Hf<sub>3</sub>NbN<sub>4</sub> (Pm-3m, #221); r2SCAN; density: 12.48 g/cm³; energy above competing phases: 86 meV/atom; cohesive energy: 7.27 eV/atom; states at Fermi level: 0.36 per eV per atom
ReB3 (P-6m2), (0001) surface; r2SCAN; work function: 6.0 eV
CdAs<sub>2</sub> (Aea2, #41), temperature: 300, bands: hse06, doping: 20; Boltzmann transport with scattering in proportion to the density of states (r2SCAN's bands fitted to HSE06's, with spin-orbit coupling); Seebeck coefficient with 10²⁰ electrons per cm³ at 300 K, with scattering in proportion to the density of states: 46 μV/K; Seebeck coefficient with 10²⁰ holes per cm³ at 300 K, with scattering in proportion to the density of states: 61 μV/K
TiV2O7 (Pa-3); r2SCAN+U; bulk modulus: 68 GPa